With r²SCAN, we obtain for O migration by the interstitial mechanism in TiSi2 (space group Fddd) (with a the shortest axis and c the longest) (remark: not checked against measurements; reaching this path from the most stable site may cost more) a migration barrier for diffusion within the (010) plane (without zero-point energy) of 0.54 eV and a migration barrier for diffusion within the (010) plane (with zero-point energy) of 0.52 eV.